When low-density amorphous InGaZnO4 (4.75 g/cm³) (quenched structure 6, no defects) is calculated with HSE06 ΔSCF on r2SCAN geometries (remark: such values missed their lab check; a learned potential made the glass), the change in the mean O 1s − In 3d binding energy difference relative to crystalline In2O3 is 0.01 eV, the change in the average O 1s − Ga 2p binding energy difference relative to crystalline β-Ga2O3 is -0.28 eV and the change in the mean O 1s − Zn 2p binding energy difference relative to crystalline ZnO is -0.26 eV.